DFT results

formula & space group & functional & cell volume per atom [Å³ per atom] \\
\hline
WNi$_{3}$ & Pm$\bar{3}$n & HSE & 11.7 \\
WGe$_{3}$O$_{8}$ & Immm & PET-OMAD-S (machine-learned potential) & 10.1 \\